DFT results

compound  space group  system  functional  remark  result
tetragonal hafnium tantalum nitride (Hf3TaN4)  P4/mmm  -  MACE-MPA-0 (machine-learned potential)  -  atomic volume 11.5 Å³/atom
trigonal rubidium lithium aluminum hydride (Rb2LiAlH6)  P-3m1  -  PET-MAD-S 1.6 (machine-learned potential)  -  arithmetic mean of the Voigt and Reuss shear moduli 11.37 GPa; Young's modulus (Voigt–Reuss–Hill average) 28.06 GPa; c11 39.02 GPa; c12 11.44 GPa; c13 -1.75 GPa; c33 65.39 GPa
rhombohedral thallium bismuth ditelluride  R3m  -  BEEF-vdW  -  lowest q = 0 optical phonon frequency ν_opt (minus sign if imaginary) 33.23 cm-1
SrPtPdZn  R3m  -  DFT (r2SCAN)  without LO-TO splitting  highest-frequency Γ mode without LO–TO splitting 209 cm-1
cubic aluminium niobate  F-43m  on the lattice of GaNbO4  DFT (r2SCAN)  -  lowest q = 0 optical phonon frequency ν_opt (minus sign if imaginary) 141.9 cm-1
orthorhombic intermetallic NiAgCu3  Imm2  +3% biaxial strain in the (001) plane, other dimensions held  MS1  -  density of states within about 0.2 eV of the Fermi energy 0.476 states/eV per atom
tetragonal platinum arsenide (Pt2As)  I4/mmm  -  hybrid DFT (HSE06)  doubtful: it includes the strain energy of another functional's geometry  E_f -0.30 eV/atom
tetragonal copper indium aluminum sulfide (CuIn4AlS8)  P-42m  on the lattice of CuIn4AlSe8  HISS+SOC  -  calculated energy gap 2.01 eV
tetragonal intermetallic PtCuAl2  I-4m2  -  DFT (PBEsol)  -  E_f -0.61 eV/atom
Mg2SeTe  I-42d  +2.4% biaxial strain in the (001) plane  DFT (r2SCAN)  -  strain perpendicular to the (001) plane -3.396 %
monoclinic silver cadmium bismuth oxide (Ag3Cd2BiO6)  C2/m  -2% biaxial strain in the (010) plane  hybrid DFT (HSE06)  doubtful  calculated minimum vertical band gap 0.944 eV
orthorhombic zirconium tin oxide (ZrSnO4)  Cmmm  -  rSCAN  -  atomic volume 12.5 Å³/atom
TiNb5N6  R32  -  hybrid DFT (HSE06)  -  calculated energy gap 0.00 eV
monoclinic intermetallic ZrNb3Pd4Ga4  Cm  -  DFT (PBEsol)  -  bulk modulus K 175 GPa
orthorhombic sodium palladium oxide (Na2Pd3O4)  Immm  +2% uniaxial strain along [001]  hybrid DFT (HSE06)  -  lowest q = 0 optical phonon frequency ν_opt (minus sign if imaginary) 71.81 cm-1
triclinic Hg2MnZnS2Se2  P1  -  DFT (LDA)  -  largest on-site spin moment 4.554 Bohr magnetons